Simulation summary

With r²SCAN, we obtain for a Ga dangling bond (backed by two As and one O) with Si in place of the Ga near the interface of Al2O3 on Ga-terminated GaAs(001) (0.7 Å into the GaAs from interface 1, the upper cation-terminated (001) face of GaAs against Al2O3) (remark: one site in one model; not checked against measurements) a passivation reaction energy (negative if exothermic) exchanging atoms with Si and α-Ga (Fermi level at mid-gap of GaAs) of 0.62 eV.